{"compound": "MgS5Cl4", "space_group": "P1", "method": "hybrid DFT (HSE06)", "theoretical E_g^dir [eV]": 3.30}
{"compound": "(CH₄)(S₈)₂", "space_group": "P4̄", "method": "r2SCAN+rVV10", "K_0 [GPa]": 9}
{"compound": "half-Heusler CuMgSb", "space_group": "F4̄3m", "method": "DFT (r2SCAN)", "heat of formation [eV atom⁻¹]": -0.34}
{"compound": "Pd₇ZnBrF₁₅", "space_group": "P1", "method": "r2SCAN0", "theoretical band gap E_g [eV]": 4.03}
{"compound": "ReTa₃Cs₂O₁₂", "space_group": "P4₃32", "method": "DFT (r2SCAN)", "density [g cm⁻³]": 6.97, "E_hull (compound itself excluded from the hull) [meV/atom]": -8, "cohesive energy E_c [eV atom⁻¹]": 6.43}
{"compound": "NH₄InSeS", "space_group": "C2", "method": "r2SCAN+rVV10", "average volume per atom [Å3/atom]": 15.6}
{"compound": "CoPd2Pt2", "space_group": "P2/m", "system": "(201) surface", "method": "DFT (r2SCAN)", "E_vac − E_F [eV]": 5.17}
{"compound": "TiO₅Se (001)", "space_group": "P4/n", "method": "r2SCAN+U+rVV10", "E_vac − E_VBM [eV]": 9.37}
{"compound": "SnBaSb₂", "space_group": "I4/mcm", "system": "elements: metals", "method": "r2SCAN+rVV10", "formation energy of the most stable exchange antisite pair [eV]": 1.09}
{"compound": "Co3Rh2Pd4", "space_group": "I4/mmm", "system": "(001) surface", "method": "DFT (r2SCAN)", "r²SCAN ΔE_ads(O) [eV]": 1.43}
{"compound": "Ni₄Y₇Sb₃Te₆", "space_group": "P31m", "method": "r2SCAN+rVV10", "heat of formation [eV atom⁻¹]": -1.26}
{"compound": "PbInTlRh", "space_group": "C222₁", "method": "DFT (r2SCAN)", "average volume per atom [Å3/atom]": 24.4}